The solute Si on the (111) surface of Co in Fm-3m (unreconstructed, with the B step (close-packed, with a triangular microfacet), on the vicinal (332) surface with terraces 11.3 Å wide, one Si per 7.3 Å of step, with Si in place of a top-layer Co atom in the terrace's middle) was studied in PBEsol, where its height above the unrelaxed terrace equals 0.00 Å and its shortest Si-Co distance equals 2.43 Å.
Within PBEsol, the solute Sb on the (100) surface of Cu in Fm-3m (unreconstructed, with the step along [011], on the vicinal (9 -1 1) surface with terraces 11.4 Å wide, one Sb per 7.6 Å of step, with Sb as an adatom on the terrace) is found to have a height above the unrelaxed terrace of 1.77 Å and a shortest Sb-Cu distance of 2.54 Å.